First-principles data

formula, space group, theory, long-wavelength index of refraction, electronic dielectric constant, refractive index n (λ = 589 nm), Δn (long-wavelength limit), optical birefringence at 589 nm, reciprocal dispersive power
rhombohedral Na4 O8 Sc3 V1, R-3m, r2SCAN+U shifted to the HSE06 gap, 1.85, 3.44, 1.89, 0.117, 0.127, 37